gas-phase reaction In(OtBu)3 → In(OH)(OtBu)2 + Me2C=CH2 by r2SCAN-D4//PBE0-D3(BJ) (remark: not checked against measurements) -> H$_{TS}$ − H$_{reactants}$ at 298 K, single step 222.4 kJ/mol